With DFT (r2SCAN), we obtain for KSr2O6I in R-3 (-0.75% biaxial strain in the (11-20) plane) (remark: without LO-TO splitting) a highest phonon wavenumber at q = 0 (without LO–TO splitting) of 718 1/cm. Calculations on Ta2W4Mo in R-3m (+1.6% uniaxial strain along [0001], other dimensions held) with DFT (r2SCAN) (remark: without LO-TO splitting) yield a highest phonon wavenumber at q = 0 (without LO–TO splitting) of 236 1/cm. With DFT (PBEsol), we obtain for BeMg2Zn2Te5 in R3m (-2.4% uniaxial strain along [1-100]) a lowest ω_opt(Γ) (< 0 if imaginary) of 22.92 1/cm, a mean electronic dielectric constant ε∞ of 7.302 and a n∞ (orientational average) of 2.702. Calculations on K2CdZrO4 in I-4 with MACE-MPA-0 (machine-learned potential) (remark: doubtful: it relaxed to a cell whose proportions differ from the given one's by over 8%) yield an average volume per atom of 20 Å³ per atom.